RPBE//r2SCAN+rVV10 gives an inhibitor layer of FC6H4NH2 (bound by FC6H4NH2 → C6H5NF* + ½ H2) on bare Cu(111) (1.48 nm² cell) (remark: r2SCAN+rVV10 missed its lab check on layers' densities and losses; the full layer is unfavourable at 200 °C and 100 Pa) a stepwise reaction energy per added molecule for a coverage increase from 4.7 to 5.4 molecules/nm² of 2.85 eV and a stepwise reaction energy per added molecule for a coverage increase from 5.4 to 6.1 molecules/nm² of 8.12 eV.
optB88-vdW//r2SCAN+rVV10 gives an inhibitor layer of octylphosphonic acid (bound by OctPO3H2 → PC8H18O3* + ½ H2) on W(110) (clean surface) (in-plane cell area 1.48 nm²) (remark: r2SCAN+rVV10 missed its lab check on layers' densities and losses) a stepwise reaction energy per added molecule for a coverage increase from 0 to 0.7 molecules/nm² of -3.21 eV, a stepwise reaction energy per added molecule for a coverage increase from 0.7 to 1.3 molecules/nm² of -3.57 eV, a stepwise reaction energy per added molecule for a coverage increase from 1.3 to 2 molecules/nm² of -3.17 eV, a stepwise reaction energy per added molecule for a coverage increase from 2 to 2.7 molecules/nm² of -2.85 eV, a stepwise reaction energy per added molecule for a coverage increase from 2.7 to 3.4 molecules/nm² of -3.63 eV and a stepwise reaction energy per added molecule for a coverage increase from 3.4 to 4 molecules/nm² of -4.60 eV.